compound	symmetry	case	functional	unit cell dimension a [Å]	average bond length at the dopant site (16 nearest neighbors) [Å]	volume change per atom [%]
HfPtNi4	F-43m	Cu substituting for Pt, 1 in 4	r2SCAN	6.685	2.788	-0.588